With PET-OMat-S (machine-learned potential), we obtain for NbVAs2Te2 (space group C2/c) a transverse acoustic velocity vT in polycrystalline form of 2.806 km s⁻¹ and an elastic Debye temperature θD of 338.9 K.